DFT results

At the r2SCAN level, FeCo6 in C2/m shows a modulus of elasticity in shear of 108 GPa and a Young's modulus of elasticity of 276 GPa. At the r2SCAN level, LuScIr2 in P4/mmm shows a density of 14.29 g cm⁻³, an energy above the lowest-energy combination of other phases of 10 meV/atom, an E_coh of 6.71 eV atom⁻¹ and a N(E_F) of 0.29 per eV per atom. According to r2SCAN, ZnBeTe2 in P-4m2, no. 115 has a volume per atom of 25.5 Å³ per atom. According to r2SCAN+D4, Nb2PtS7 in C2/m, no. 12 has a volume per atom of 19.8 Å³ per atom. According to r2SCAN, MnGa35N36(100) surface in Cm, no. 8 has a surface energy σ of 1.78 J/m2. According to r2SCAN, Ta5Si3F in P63/mcm has a density of 12.56 g cm⁻³, an E_coh of 6.73 eV atom⁻¹ and a N(E_F) of 0.513 per eV per atom. At the RPBE level, MAX-phase Ti2GaN(10-10) surface shows a RPBE adsorption energy of O of -1.70 eV, an E_ads of CO (RPBE) of -1.01 eV and a difference in adsorption energy (O minus CO) calculated with the RPBE functional of -0.69 eV. According to r2SCAN+rVV10, Zr4BN3 in Cmcm, no. 63 has a total magnetic moment per atom of 0.00 Bohr magnetons per atom.